First-principles data

Task: estimate the DFT (r2SCAN) result for the fcc Ir(111) / 4 atomic planes of rock-salt HfN(001) / fcc Ir(111) junction (listed from the bottom up, matched at 5:3:5 surface cells, strained by up to 2.7%, each crystal's close-packed rows turned from the last one's by 14° then 14°, the two leads aligned) (remark: an idealized interface).
Answer: net charge per unit area of the bottom Ir from Bader analysis -6.1 e/nm², areal Bader charge density of the HfN 12.3 e/nm² and electrons lost per unit area by the upper Ir (Bader analysis, negative if gained) -6.1 e/nm²

Task: estimate the DFT (r2SCAN) result for the fcc Ir(111) / C40 VSi2(0001) junction (listed from the bottom up, matched at 3:1 surface cells, strained by up to 2%, close-packed rows parallel) (remark: an idealized interface).
Answer: net charge per unit area of the bottom Ir from Bader analysis -8.8 e/nm² and Bader net charge per unit area, upper VSi2 8.8 e/nm²

Task: estimate the DFT (r2SCAN) result for the fcc Ir(111) / 7 atomic planes of N-terminated WC-type TaN(0001) / fcc Ir(111) junction (listed from the bottom up, matched at 16:13:16 surface cells, strained by up to 1.8%, each crystal's close-packed rows turned from the last one's by 14° then 14°, the two leads twinned) (remark: an idealized interface).
Answer: net charge per unit area of the bottom Ir from Bader analysis 3.7 e/nm², areal Bader charge density of the TaN -7.3 e/nm² and electrons lost per unit area by the upper Ir (Bader analysis, negative if gained) 3.6 e/nm²

Q: What does DFT (r2SCAN) give for the fcc Ir(111) / 4 atomic planes of Mo2N (fcc metal with ordered N in half of its octahedral holes)(001) / fcc Ir(111) junction (listed from the bottom up, matched at 17:6:17 surface cells, strained by up to 2.1%, each crystal's close-packed rows turned from the last one's by 4° then 4°, the two leads aligned) (remark: an idealized interface; a layer is distorted or partly rebuilt; a lower structure may exist)?
A: The net charge per unit area of the bottom Ir from Bader analysis is -4.2 e/nm², the areal Bader charge density of the Mo2N is 8.2 e/nm² and the electrons lost per unit area by the upper Ir (Bader analysis, negative if gained) is -4.0 e/nm².